Q: What does r2SCAN give for a Zn atom (bonded to 4 O; 3.70 Å from the defect) at an O vacancy (charge 0; the missing O was bonded to 1 In, 1 Ga and 2 Zn; nearest metals Zn at 1.8 Å, Ga at 1.9 Å, In at 2.0 Å, Zn at 2.5 Å and Zn at 3.7 Å) in amorphous phase of InGaZnO4 (270 K/ps quench) (remark: not checked against measurements; a learned potential made the glass; with the core hole its sign may differ)?
A: The initial-state ΔBE(Zn 1s) vs. the Zn mean in the defect-free film is -0.30 eV and the initial-state chemical shift of the Zn 1s XPS binding energy from the same atom's defect-free value is 0.03 eV.